Within r²SCAN+U, Cu₂YbCa₂O₄Cl₂ (space group I4/mmm, No. 139) is found to have a volume of 14.4 Å³/atom.